DD-r2SCAN + one-dimensional multiphonon theory with HSE06 coupling gives Ir on Ga's site in beta-Ga2O3 [C2/m] (on the Ga site with 6 O neighbours at a mean 2.00 Å, net spin 2 μB at charge +2 and 1 μB at charge +1) (remark: the host also self-traps holes; other routes probably dominate; the repulsion is overstated; such values missed their lab check badly, and real capture can be far faster) a direct multiphonon hole capture cross-section at 300 K, charge state +1 of 3.1e-24 cm².